DFT results

## low-density a-InGaZnO4 (ρ = 5.53 g/cm³), O atom (bonded to 1 In, 1 Ga and 1 Zn; 3.24 Å from the defect) at an O vacancy (charge 0; the missing O was bonded to 2 In and 2 Zn; nearest metals In at 1.6 Å, In at 1.9 Å, Zn at 2.4 Å, Zn at 3.1 Å and Ga at 3.6 Å)
DFT-r2SCAN results
remark: such values missed their lab check; a learned potential made the glass; the sign means little, as η is near 1
¹⁷O quadrupole coupling C_Q (eQV_zz/h): -3.84 MHz
asymmetry parameter of the nuclear quadrupole interaction: 0.91